DFT results

Ni impurity at the hcp Ru (10-12)[1-210] symmetric tilt GB, GB solute coverage = 1.46 atoms nm⁻²
functional: r2SCAN
remark: this method missed its lab check
segregation energy from its most stable site in bulk Ru (negative if bound) (most stable site): -0.56 eV

dried amorphous SiO2, with strained, exposed Si and 1.4 free OH per nm², C atom (in C3H8N; bonded to 3 H and C) of reacted Zr(NEtMe)4 (split into C9H24N3Zr (on O and Si) and C3H8N (on Si)), coverage 0.69 per nm²
functional: r2SCAN+rVV10
remark: one small patch, and a learned potential made the glass; the surface is metastable, as it has a lower form; other products may be lower
bond length C-H: 1.09 Å
bond length C-C: 1.52 Å
height above the adsorbate-free surface's top heavy atom: 1.8 Å

amorphous InGaZnO4 (cooled at 3 K/ps), hydroxyl's O at an O vacancy holding two H (charge +2)
functional: r2SCAN ΔSCF
remark: a learned potential made the glass; without the cell's charged background, about 0.2 eV higher per unit of positive charge; some sites include a lasting rearrangement of the glass
core-level O 1s binding-energy shift (relative to its element's mean in the defect-free film, mean over 7 sites): 1.40 eV
core-level O 1s binding-energy shift (relative to its element's mean in the defect-free film, lowest of 7 sites): 0.65 eV
core-level O 1s binding-energy shift (relative to its element's mean in the defect-free film, highest of 7 sites): 1.95 eV

wurtzite-phase ZnO, (0001) film, -2% biaxial strain, lowest-barrier unconstrained switching path found, 48 f.u.
functional: r2SCAN+rVV10
remark: not checked against measurements
switching barrier: 80.5 meV per formula unit

gas-phase ligand-exchange reaction TaF5 + AlI3 → TaF4I + AlFI2
functional: PW6B95-D3(BJ)//ωB97X-D3(BJ)
remark: not checked against measurements
reaction enthalpy at 298 K: 13.6 kJ/mol

a regular O atom near the interface of amorphous HfO2 on amorphous In2O3, 2.0 Å into the amorphous HfO2 from interface 1, total charge +1, reaction: O-H → H on another O, sought towards the channel's middle
functional: HSE06
remark: one path at one site in one model; an end point may not be fully relaxed; not checked against measurements
forward barrier: 0.31 eV
reverse barrier: 1.46 eV
reaction energy (final less initial state): -1.15 eV

O vacancy near the interface of SiO2 on the polar faces of GaN, 5.9 Å inside the a-SiO2 layer, measured from interface 2 with the N-face (000-1) of GaN, site bonded to 2 Si atoms
functional: HSE06
remark: one site in one model; includes a wider rearrangement of the stack; not converged with the cell's size; this method missed its lab check; includes rebonding
mass-weighted displacement ΔQ between the charge states (+2/0): 26.2 amu^½ Å

BN in F-43m, interstitial O, neutral, 1e20 defects/cm³, 300 K, relaxation-time approximation
functional: r2SCAN + T-matrix and Boltzmann transport
remark: this method missed its lab check
phonon frequency (below which 50% of the heat is carried): 7.3 THz
phonon mean free path (below which 50% of the heat is carried): 230 nm

TiN(111), with a full layer of O in the places of the next N, and H on one O in three, reaction O-H* + HfCp(OMe)3 → O-Hf(C5H5)(OMe)2* + MeOH (with further changes of bonds; HfCp(OMe)3 = (cyclopentadienyl)trimethoxohafnium), 0.93 nm² cell, gas at 10 Pa
functional: transition-state theory on r2SCAN+rVV10
remark: this method missed its lab check on sticking probabilities; an upper limit; crowded by its periodic images; no saddle was found; other bonds change too
log10 of the net rate per site in s⁻¹, ignoring competing reactions (150 °C): 4.1
log10 of the net rate per site in s⁻¹, ignoring competing reactions (250 °C): 4.1
log10 of the net rate per site in s⁻¹, ignoring competing reactions (350 °C): 4.1
log10 of the net rate per site in s⁻¹, ignoring competing reactions (450 °C): 4.0

amorphous Ga2O3, O atom (neighbours Ga at 1.76 Å (which has 4 O), Ga at 1.84 Å (4 O), Ga at 2.31 Å (5 O); 2.77 Å from the defect) at an O vacancy (charge +2; the missing O was bonded to 3 Ga; nearest metals Ga at 2.1 Å, Ga at 2.4 Å, Ga at 3.0 Å, Ga at 3.2 Å and Ga at 3.5 Å)
functional: r2SCAN with a full core hole
remark: such values missed their lab check; a learned potential made the glass; the structure isn't a minimum in HSE06; includes a lasting rearrangement of the glass
shift of the onset of the O K-edge absorption (relative to the same atom without the defect): -0.05 eV
shift of the centroid of the O K-edge absorption (relative to the same atom without the defect): 0.14 eV

amorphous In-Ga-Zn oxide (In:Ga:Zn = 1:3:2), Ga atom (bonded to 4 O at 1.82 to 1.92 Å), defect-free, quenched sample 2
functional: LAK on r2SCAN geometries
remark: such values missed their lab check; a learned potential made the glass
quadrupole coupling C_Q of ⁷¹Ga: -10.6 MHz

α-Al2O3, Sb at the Al position, charge -1, spin 1/2, about C3 symmetry, nucleus: Al with 6 O at 1.90 to 1.94 Å, 3.13 Å from the atom with the most spin
functional: PBEsol on HSE06 geometries
remark: the isotropic part lacks core polarization
isotropic ²⁷Al hyperfine coupling a: -4.09 MHz
axial ²⁷Al hyperfine coupling b (A∥ = a + 2b): 0.55 MHz